Calculations on gaseous MnCp(C2Me2)(CO)⁺ (doublet, cation of: (2-butyne)(carbonyl)(cyclopentadienyl)manganese) with ωB97X-D3(BJ) (remark: a ground state's spin is unsure) yield a shortest distance from the central manganese atom to a ligand carbon atom of 1.854 angstrom, a maximum Mn–C distance (central atom to ligand) of 2.157 angstrom, a C-Mn-C2Me2 angle of 99 degrees, a ∠(C–Mn–Cp_cent) of 119 deg and a C2Me2-Mn-Cp angle of 142 degrees.